Simulation summary

* Sn9Pb3O16 (space group C222, no. 21): r2SCAN meta-GGA bulk modulus 55 GPa